Computed values

Crystal & Symmetry & Case & Functional & Result \\
\hline
Ni$_2$Cu$_3$Ti & R3m, #160 & - & EAM (force field) & atomic volume 12.7 Å3/atom \\
Li$_2$KAsBr$_6$(10$\bar{1}$0) slab & R$\bar{3}$, #148 & d$_{slab}$ = 7.7 Å & r²SCAN & calculated min. direct gap 1.612 eV \\